{"compound": "a-SiO2 with 4.1 Si-CH3 groups/nm²", "system": "etch step (*O)3Si(CH3) + HCl(g) → (*O)2SiCl(CH3) + *OH (HCl breaking the Si-O back bond), surface Si with pre-reaction bonds to O of 1.61, 1.64 and 1.66 Å and to C of 1.84 Å, of which the 1.66 Å one breaks, lateral cell area 1.45 nm²", "method": "r2SCAN+rVV10", "remark": "one patch of a glass that a learned potential made; one site of one small amorphous model; charges from the smooth valence density", "total Bader charge of the atoms that came from the gas (at the transition state) [e]": -0.04}